Q: What does EAM (force field) give for monoclinic Ta2WMo2 in Cm (remark: without LO-TO splitting)?
A: The highest zone-center phonon is 246 cm-1.

Task: estimate the MACE-MPA-0 (machine-learned potential) result for Nb2MoCN2 in P-6m2 (remark: without LO-TO splitting).
Answer: highest zone-center phonon 602 cm-1